Simulation summary

LAK predicts that trigonal CaPbMg4S6O24 (space group #147) (remark: doubtful: it includes the strain energy of another functional's geometry) has a formation energy referenced to the P63/m phases of CaMg2S3O12 and PbMg2S3O12 of -3.607 meV atom⁻¹.